Computed values

Formula & Case & Theory & Remark & Spin-up minus spin-down s-electron count in the atomic PAW sphere [electrons] & p-electron spin moment of the atom within its PAW sphere [electrons] & d component of the site-projected spin magnetisation (PAW sphere) [electrons] \\
\hline
InGaZnO$_4$ (amorphous) & In atom (neighbours O at 2.08, 2.09, 2.18, 2.21 and 2.23 Å; nearest metal Ga at 3.08 Å; 4.6 Å from the defect) at an O vacancy (charge +1; the missing O was bonded to 1 In, 1 Ga and 1 Zn; nearest metals Ga at 1.7 Å, Zn at 2.1 Å, In at 2.4 Å, Zn at 3.0 Å and Ga at 3.5 Å) & HSE06 on r2SCAN geometries & a learned potential made the glass; this form is never the stable one in HSE06 & 0.002 & 0.001 & 0.001 \\